Simulation summary

| Crystal | Space group | Theory | Remark | Alloy formation enthalpy from the P3221 parent compounds SiS2 and GeS2 [meV atom⁻¹] |
|---|---|---|---|---|
| monoclinic Ge1 S6 Si2 | C2 | DFT-PBE | doubtful: it includes the strain energy of another functional's geometry | -2.472 |